First-principles data

Formula & Space group & Case & Functional & Remark & Result \\
\hline
Cu₂HgSnS₃Te & Cm & shear strain of +3.6% between the [001] and [010] directions & DFT (PBEsol) & - & energy difference ΔE with respect to the unstrained lattice 2.263 meV/atom; shear stress τ 0.883 GPa \\
tetragonal tungsten bronze K₂LaNb₅O₁₅ & P4/mbm & (001) in-plane biaxial strain of -3.6%, no out-of-plane cell relaxation & CHGNet 0.3.0+D3(BJ) (machine-learned potential) & - & energy difference ΔE with respect to the unstrained lattice 39.05 meV/atom; average in-plane normal stress (+ tensile, − compressive) -12.70 GPa \\
rhombohedral Bi & R-3m & +0.75% uniaxial strain along [11-20] & DFT (r2SCAN) & - & energy difference ΔE with respect to the unstrained lattice 0.274 meV/atom; applied uniaxial stress (σ > 0 for tension) 0.334 GPa \\
Yb2AgAuIn4 & Amm2 & +1.5% uniaxial strain along [010] & DFT (r2SCAN) & - & energy difference ΔE with respect to the unstrained lattice 1.130 meV/atom; applied uniaxial stress (σ > 0 for tension) 1.137 GPa \\
LiBi₄Nb₃O₁₄ & C2/c & shear strain of +1.5% between the [001] and [010] directions & PET-MAD-S 1.6 (machine-learned potential) & - & energy difference ΔE with respect to the unstrained lattice 0.499 meV/atom; shear stress τ 0.771 GPa \\
sodium lanthanum titanate (NaLaTi₂O₆) & P4/mmm & (100) in-plane biaxial strain of -1% & PET-OMAD-S (machine-learned potential) & - & energy difference ΔE with respect to the unstrained lattice 2.750 meV/atom; average in-plane normal stress (+ tensile, − compressive) -3.903 GPa \\
Mn₂FeAl₃ & P4/mmm & (001) in-plane biaxial strain of +2% & PET-OMat-S (machine-learned potential) & - & energy difference ΔE with respect to the unstrained lattice 2.256 meV/atom; average in-plane normal stress (+ tensile, − compressive) 1.446 GPa \\
ScHf₂VC₄ & P2/m & (010) in-plane biaxial strain of -1.5% & SevenNet-0 (machine-learned potential) & - & energy difference ΔE with respect to the unstrained lattice 6.819 meV/atom; average in-plane normal stress (+ tensile, − compressive) -6.293 GPa \\
CrAu₃ & Pm3̄m & (001) in-plane biaxial strain of +2% & DFT (LDA) & doubtful & energy difference ΔE with respect to the unstrained lattice 3.764 meV/atom \\
V₅MnSi₂ & P4̄m2 & +1.5% strain along [001], no Poisson relaxation & DFT (r2SCAN) & doubtful & energy difference ΔE with respect to the unstrained lattice 3.831 meV/atom \\
ordered Ga₀.₅Al₁.₅NP & P3m1 & (112̄0) in-plane biaxial strain of -1.5% & OFR2 & - & energy difference ΔE with respect to the unstrained lattice 5.317 meV/atom; average in-plane normal stress (+ tensile, − compressive) -3.576 GPa \\
CdHg3S4 & P-43m & +3% biaxial strain in the (110) plane & Stillinger-Weber (force field) & - & energy difference ΔE with respect to the unstrained lattice 15.59 meV/atom; average in-plane normal stress (+ tensile, − compressive) 3.253 GPa \\
ordered BaGeAs₀.₅P₁.₅ & C2 & +1.6% strain along [001], no Poisson relaxation & vdW-DF-C09 & - & energy difference ΔE with respect to the unstrained lattice 2.090 meV/atom; applied uniaxial stress (σ > 0 for tension) 1.577 GPa \\
ordered Ba₀.₅Ca₀.₅TiO₃ & Amm2 & (010) in-plane biaxial strain of +1.5% & MACE-MPA-0 (machine-learned potential) & - & energy difference ΔE with respect to the unstrained lattice 4.494 meV/atom; average in-plane normal stress (+ tensile, − compressive) 3.642 GPa \\
CdHgZn3Se5 & Imm2 & +1% biaxial strain in the (001) plane & MACE-MPA-0+D3(BJ) (machine-learned potential) & - & energy difference ΔE with respect to the unstrained lattice 0.742 meV/atom; average in-plane normal stress (+ tensile, − compressive) 0.463 GPa \\
BaPbTi₂O₆ & Amm2 & +2.4% strain along [010], no Poisson relaxation & DFT (PBEsol) & - & energy difference ΔE with respect to the unstrained lattice 5.223 meV/atom; applied uniaxial stress (σ > 0 for tension) 5.661 GPa \\